Calculated properties

| formula | space group | system | theory | result |
|---|---|---|---|---|
| SrSi7N10 | Pc | holes | r2SCAN with spin–orbit coupling | peak relaxation-time-normalized power factor at 300 K 8.8 ×10¹⁰ W/(m K² s); peak relaxation-time-normalized power factor at 600 K 15 ×10¹⁰ W/(m K² s); peak relaxation-time-normalized power factor at 900 K 17 ×10¹⁰ W/(m K² s) |
| Mg3MnTe4 | P-4m2, No. 115 | - | HSE06 | high-frequency dielectric constant 5.23; refractive index 2.29; birefringence δ 0.013; reflectance R (hν < Eg) 0.153; electronic polarizability αe 36.6 Å³ per formula unit |
| Sr2CrWO6 | I4/mmm | - | HSE06 | high-frequency dielectric constant 4.92; refractive index 2.22; birefringence δ 0.015; reflectance R (hν < Eg) 0.143; electronic polarizability αe 16.5 Å³ per formula unit |
| La4O4S2Se | Amm2, No. 38 | temp. 300 K | r2SCAN | cubic-to-harmonic force ratio in percent at classical thermal displacements 16; percentage share of four-phonon interactions in the scattering of heat-conducting phonons 5; tunnelling contribution as a percentage of thermal conductivity 3 |
| ZnVAsO6 | P-31c | holes | HSE06 with spin–orbit coupling | thermopower S with 1e+18 carriers/cm³ at 900 K 827 uV/K; thermopower S with 1e+19 carriers/cm³ at 900 K 629 uV/K; thermopower S with 1e+20 carriers/cm³ at 900 K 431 uV/K; thermopower S with 1e+21 carriers/cm³ at 900 K 233 uV/K |
| BeTe2Zn | Pmc2_1, No. 26 | temp. 600 K | r2SCAN+rVV10 | lattice thermal conductivity along the a axis 8.3 W m-1 K-1; κL along b 7.1 W m-1 K-1; lattice thermal conductivity along [001] 6.8 W m-1 K-1 |
| Bi2S2Te | R3m, No. 160 | - | r2SCAN+rVV10 and r2SCAN | effective e33 along the optimum direction 0.76 C/m²; maximum longitudinal piezoelectric strain coefficient 23.3 pC/N; maximum shear piezoelectric response d_shear 42.8 pC/N; magnitude of dh 16.2 pC/N; maximum g33 over all directions 127 mV m/N; maximum piezoelectric coupling k² for the thickness mode 7.3 % |
| BaP2S8U | P4_2/mbc, No. 135 | temp. 600 K | r2SCAN+rVV10 | lattice thermal conductivity along the a axis 0.75 W m-1 K-1; κL along b 0.75 W m-1 K-1; lattice thermal conductivity along [001] 1.1 W m-1 K-1 |